Hf0.5Zr0.5O2 in the tetragonal P42/nmc phase with 6.25% germanium substitution on the cation sublattice, coherent with the (111) plane of the polar phase at -3% biaxial strain, in its own most stable orientation, one SQS supercell (Hf15Zr15Ge2O64) by PBEsol (remark: the same calculation in r2SCAN+rVV10 missed its lab check; the tetragonal cell is distorted, and is tetragonal only on average) -> mean strain-clamped static permittivity, electronic plus ionic 28.5, zero-frequency out-of-plane permittivity, strain-clamped, with the fourfold axis roughly 55° from the film normal 33.0, smallest principal component of the clamped static dielectric tensor 17.1, middle eigenvalue of the static dielectric tensor at fixed strain 29.3, largest principal low-frequency dielectric constant, clamped (fixed strain) 39.1
tetragonal (P42/nmc) Hf0.5Zr0.5O2 with Al on 6.25% of the cation sites and compensating vacancies on 1.56% of the O sites, clamped to the polar phase's (111) plane at 0% biaxial strain, in its own lowest orientation, one quasi-random Hf15Zr15Al2O63 cell by LDA (remark: the same calculation in r2SCAN+rVV10 missed its lab check; the tetragonal cell is distorted, and is tetragonal only on average; functionals disagree widely) -> mean strain-clamped static permittivity, electronic plus ionic 48.5, zero-frequency out-of-plane permittivity, strain-clamped, with the fourfold axis roughly 55° from the film normal 33.9, smallest principal component of the clamped static dielectric tensor 19.7, middle eigenvalue of the static dielectric tensor at fixed strain 38.7, largest principal low-frequency dielectric constant, clamped (fixed strain) 87.0
Hf0.5Zr0.5O2 with the monoclinic P21/c crystal structure, coherent with the (111) plane of the polar phase at +2% biaxial strain, in its own most stable orientation, one SQS supercell (Hf16Zr16O64) by LDA (remark: not checked against measurements) -> mean strain-clamped static permittivity, electronic plus ionic 19.6, clamped static out-of-plane κ for a long axis about 55° and a 2-fold axis about 55° to the film normal, the normal lying in the obtuse angle 20.2, one third of the trace of the optical dielectric tensor 5.31, smallest principal component of the clamped static dielectric tensor 16.5, middle eigenvalue of the static dielectric tensor at fixed strain 20.7, largest principal low-frequency dielectric constant, clamped (fixed strain) 21.8
Sc-doped monoclinic HfO2 (P21/c) with 6.25% of cation sites doped, charge-compensating O vacancies on 1.56% of O sites and uncompensated O vacancies on a further 1.56%, unstressed, disorder represented by a single Hf30Sc2O62 quasirandom cell by HSE06 (remark: not checked against measurements) -> mean strain-clamped static permittivity, electronic plus ionic 16.9, one third of the trace of the optical dielectric tensor 4.37, smallest principal component of the clamped static dielectric tensor 14.5, middle eigenvalue of the static dielectric tensor at fixed strain 17.3, largest principal low-frequency dielectric constant, clamped (fixed strain) 18.8
ZrO2:Ba,Ta (3.12 and 6.25 cat%, respectively) in the monoclinic P21/c phase, unstressed, disorder represented by a single Zr29Ta2BaO64 quasirandom cell by r²SCAN -> mean strain-clamped static permittivity, electronic plus ionic 21.6, smallest principal component of the clamped static dielectric tensor 17.3, middle eigenvalue of the static dielectric tensor at fixed strain 23.0, largest principal low-frequency dielectric constant, clamped (fixed strain) 24.5
rutile TiO2, (100) film strained 25% of the way to the lattice of MoO2, space group Pnnm, the ideal rutile cell's axes, single domain at 0 K and fixed strain by r2SCAN+rVV10 with PBEsol's Born charges and ε∞ (remark: this method missed its lab check; undoped rutile TiO2 comes out much too soft) -> avg. static dielectric constant κ 251, static out-of-plane permittivity 204, static κ along the a axis 204, b-axis static k value 261, static permittivity parallel to the c axis 289
P21/c HfO2 with 18.8% of the cations replaced by Y, charge-balanced by O vacancies at 4.69% site concentration, unstressed, disorder represented by a single Hf26Y6O61 quasirandom cell by r2SCAN+rVV10 -> mean strain-clamped static permittivity, electronic plus ionic 16.6, smallest principal component of the clamped static dielectric tensor 14.8, middle eigenvalue of the static dielectric tensor at fixed strain 17.1, largest principal low-frequency dielectric constant, clamped (fixed strain) 18.0
monoclinic (P21/c) Hf0.5Zr0.5O2 with La on 12.5% of the cation sites and W on 6.25% of the cation sites, stress-free, one quasi-random Hf13Zr13La4W2O64 cell by PBEsol (remark: the monoclinic phase is strongly distorted; linear only in small fields) -> mean strain-clamped static permittivity, electronic plus ionic 27.7, smallest principal component of the clamped static dielectric tensor 19.8, middle eigenvalue of the static dielectric tensor at fixed strain 29.0, largest principal low-frequency dielectric constant, clamped (fixed strain) 34.3
tetragonal (P42/nmc) phase of HfO2 doped with Al on 6.25% of cation sites, with 1.56% of the O sites vacant for charge compensation, coherent with the (111) plane of the polar phase at +1% biaxial strain, in its own most stable orientation, one SQS supercell (Hf30Al2O63) by r²SCAN (remark: the same calculation in r2SCAN+rVV10 missed its lab check; the tetragonal cell is distorted, and is tetragonal only on average) -> mean strain-clamped static permittivity, electronic plus ionic 32.3, zero-frequency out-of-plane permittivity, strain-clamped, with the fourfold axis roughly 55° from the film normal 30.9, smallest principal component of the clamped static dielectric tensor 20.0, middle eigenvalue of the static dielectric tensor at fixed strain 35.6, largest principal low-frequency dielectric constant, clamped (fixed strain) 41.5
polar orthorhombic (Pca21) ZrO2 with La on 6.25% of the cation sites and compensating vacancies on 1.56% of the O sites, (111) film, ε_xx = ε_yy = 0%, single SQS cell (Zr30La2O63) by LDA (remark: not checked against measurements) -> mean strain-clamped static permittivity, electronic plus ionic 25.8, static dielectric constant perpendicular to the film plane at constant strain 26.1, one third of the trace of the optical dielectric tensor 5.45, static dielectric constant along the long a axis at fixed strain 22.0, static dielectric constant along b at fixed strain 27.2, static dielectric constant parallel to the polarization axis c at constant strain 28.3
tetragonal ZrO2 (P42/nmc) whose O sites are 3.12% vacant, uncompensated, Zr32O62 cell, energetically most favorable orientation of this phase when held to the polar phase's (001) plane at +2% equibiaxial strain by r2SCAN+rVV10 (remark: this method missed its lab check; the cell is held, and may deform if free; the atoms moved further after the cell was relaxed, which leaves some stress) -> mean strain-clamped static permittivity, electronic plus ionic 77.7, static permittivity normal to the film at fixed strain, with its fourfold axis in the film's plane 93.0, smallest principal component of the clamped static dielectric tensor 17.7, middle eigenvalue of the static dielectric tensor at fixed strain 70.0, largest principal low-frequency dielectric constant, clamped (fixed strain) 145.5
(Al, Ta) co-doped rutile TiO2 with 4 Al and 4 Ta on Ti sites in 8 formula units, lowest arrangement found, stress-free, space group P-421m, the ideal rutile cell's axes a ≤ b, single domain at 0 K and fixed strain by PBEsol (remark: the same calculation in r2SCAN+rVV10 missed its lab check; undoped rutile TiO2 comes out much too soft) -> avg. static dielectric constant κ 28.0, static κ along the a axis 32.7, b-axis static k value 32.7, static permittivity parallel to the c axis 18.7
monoclinic (P21/c) HfO2 with Y on 6.25% of the cation sites and Nb on 6.25% of the cation sites, clamped to the polar phase's (001) plane at +2% biaxial strain, in its own lowest orientation, one quasi-random Hf28Y2Nb2O64 cell by PBEsol (remark: not checked against measurements) -> mean strain-clamped static permittivity, electronic plus ionic 19.2, clamped out-of-plane static permittivity, with the long and twofold axes both in the film plane 22.2, one third of the trace of the optical dielectric tensor 5.03, smallest principal component of the clamped static dielectric tensor 15.8, middle eigenvalue of the static dielectric tensor at fixed strain 19.5, largest principal low-frequency dielectric constant, clamped (fixed strain) 22.3
N-substituted o-Hf0.5Zr0.5O2 (Pca2₁, polar) with N on 3.12% of anion sites and compensating vacancies on 1.56% of O sites, unstressed, disorder represented by a single Hf16Zr16O61N2 quasirandom cell by LDA -> mean strain-clamped static permittivity, electronic plus ionic 22.6, static dielectric constant along the long a axis at fixed strain 20.2, static dielectric constant along b at fixed strain 24.2, static dielectric constant parallel to the polarization axis c at constant strain 23.5
rutile phase of TiO2, (110) film at +0.5% biaxial strain, space group Imma, the ideal rutile cell's axes a ≤ b, single domain at 0 K and fixed strain by LDA (remark: the same calculation in r2SCAN+rVV10 missed its lab check; its symmetry isn't settled; undoped rutile TiO2 comes out much too soft) -> avg. static dielectric constant κ 348, static out-of-plane permittivity 171, static κ along the a axis 244, b-axis static k value 244, static permittivity parallel to the c axis 560
perovskite SrTiO3 with 1 Ga for Ti and 1 Nb for Ti in 8 formula units, lowest arrangement found, stress-free, space group P1, pseudocubic axes a ≤ b ≤ c, single domain at 0 K and fixed strain by PBEsol (remark: the same calculation in r2SCAN+rVV10 missed its lab check; a very soft mode makes the permittivity uncertain along one axis; functionals disagree over twofold along one direction; the cell is polar, so this may be a frozen ferroelectric's response; omits the quantum motion that keeps real SrTiO3 non-polar) -> avg. static dielectric constant κ 197, static κ along the a axis 119, b-axis static k value 121, static permittivity parallel to the c axis 350
polar orthorhombic (Pca21) HfO2 with Sr on 6.25% of the cation sites and compensating vacancies on 3.12% of the O sites, (111) film, ε_xx = ε_yy = -2%, single SQS cell (Hf30Sr2O62) by PBEsol (remark: not checked against measurements) -> mean strain-clamped static permittivity, electronic plus ionic 22.8, static dielectric constant perpendicular to the film plane at constant strain 25.8, one third of the trace of the optical dielectric tensor 5.02, static dielectric constant along the long a axis at fixed strain 19.9, static dielectric constant along b at fixed strain 22.5, static dielectric constant parallel to the polarization axis c at constant strain 26.0
polar orthorhombic (Pca21) ZrO2 with Mg on 3.12% of the cation sites and compensating vacancies on 1.56% of the O sites, (111) film, ε_xx = ε_yy = 0%, single SQS cell (Zr31MgO63) by PBEsol (remark: not checked against measurements) -> mean strain-clamped static permittivity, electronic plus ionic 26.3, static dielectric constant perpendicular to the film plane at constant strain 26.7, one third of the trace of the optical dielectric tensor 5.43, static dielectric constant along the long a axis at fixed strain 22.3, static dielectric constant along b at fixed strain 28.3, static dielectric constant parallel to the polarization axis c at constant strain 28.3
P21/c ZrO2 with 9.38% of the cations replaced by Ca, charge-balanced by O vacancies at 4.69% site concentration, unstressed, disorder represented by a single Zr29Ca3O61 quasirandom cell by r2SCAN+rVV10 -> mean strain-clamped static permittivity, electronic plus ionic 19.0, smallest principal component of the clamped static dielectric tensor 16.6, middle eigenvalue of the static dielectric tensor at fixed strain 19.6, largest principal low-frequency dielectric constant, clamped (fixed strain) 20.8
yttrium-doped TiO2 anatase with interstitial hydrogen (1 Y in place of Ti and 1 H_int in 8 formula units), lowest-energy configuration in the search, zero-stress geometry, symmetry P1, a ≤ b along the parent anatase axes, single-domain crystal at constant strain, 0 K by r2SCAN+rVV10 with PBEsol's Born charges and ε∞ (remark: this method missed its lab check; functionals disagree over twofold along one direction; the cell is polar, so this may be a frozen ferroelectric's response) -> avg. static dielectric constant κ 56.2, static κ along the a axis 41.0, b-axis static k value 103, static permittivity parallel to the c axis 24.2
tetragonal (P42/nmc) HfO2 with Sc on 6.25% of the cation sites and compensating vacancies on 1.56% of the O sites, clamped to the polar phase's (111) plane at -1% biaxial strain, in its own lowest orientation, one quasi-random Hf30Sc2O63 cell by LDA (remark: the same calculation in r2SCAN+rVV10 missed its lab check; the tetragonal cell is distorted, and is tetragonal only on average) -> mean strain-clamped static permittivity, electronic plus ionic 36.2, zero-frequency out-of-plane permittivity, strain-clamped, with the fourfold axis roughly 55° from the film normal 40.3, smallest principal component of the clamped static dielectric tensor 20.3, middle eigenvalue of the static dielectric tensor at fixed strain 38.8, largest principal low-frequency dielectric constant, clamped (fixed strain) 49.5
nitrogen-doped TiO2 anatase with interstitial hydrogen (1 N in place of O and 1 H_int in 16 formula units), lowest arrangement found, stress-free, space group Pm, the ideal anatase cell's axes a ≤ b, single domain at 0 K and fixed strain by PBEsol (remark: the same calculation in r2SCAN+rVV10 missed its lab check) -> avg. static dielectric constant κ 50.8, static κ along the a axis 58.9, b-axis static k value 63.9, static permittivity parallel to the c axis 29.6
Sr-site-substituted SrTiO3 in the perovskite structure (4 Ca per 8 f.u.), one quasi-random cell, (111) film at 0% biaxial strain, space group P1, pseudocubic axes a ≤ b ≤ c, single domain at 0 K and fixed strain by PBEsol (remark: the same calculation in r2SCAN+rVV10 missed its lab check; the perovskite cell's tilts and polarity may come from its cation order; a very soft mode makes the permittivity uncertain normal to the film; the cell is polar, so this may be a frozen ferroelectric's response; omits the quantum motion that keeps real SrTiO3 non-polar) -> avg. static dielectric constant κ 200, static out-of-plane permittivity 173, static κ along the a axis 173, b-axis static k value 384, static permittivity parallel to the c axis 43.1
P21/c ZrO2 with 9.38% of the cations replaced by Zn, charge-balanced by O vacancies at 4.69% site concentration, unstressed, disorder represented by a single Zr29Zn3O61 quasirandom cell by PBEsol -> mean strain-clamped static permittivity, electronic plus ionic 20.3, smallest principal component of the clamped static dielectric tensor 17.7, middle eigenvalue of the static dielectric tensor at fixed strain 21.4, largest principal low-frequency dielectric constant, clamped (fixed strain) 21.7